{"formula": "monoclinic hafnium oxide", "sg": "P2_1/c, no. 14", "case": "B interstitial, charge +2, spin 1/2, about C1 symmetry, nucleus: Hf with 7 O at 2.05 to 2.27 Å, 2.91 Å from the atom with the most spin", "xc": "DFT-HSE06", "remark": "this charge is never the stable one; the isotropic part lacks core polarization", "A_iso(¹⁷⁷Hf) [MHz]": 21.5, "axial part (A∥ − A_iso)/2 of the ¹⁷⁷Hf hyperfine tensor [MHz]": 5.77}